Calculated properties

We ran r2SCAN on Be (space group P63/mmc) (in shear on (0001) along [2-1-10], other stresses relaxed) and found that its strain normal to the shear plane at 1.4% shear strain is 0.0 %, its strain normal to the shear plane at 3.5% shear strain is 0.1 %, its strain normal to the shear plane at 7% shear strain is 0.4 %, its strain normal to the shear plane at 10.5% shear strain is 0.9 %, its strain normal to the shear plane at 14% shear strain is 1.5 % and its strain normal to the shear plane at 15.8% shear strain is 1.8 %.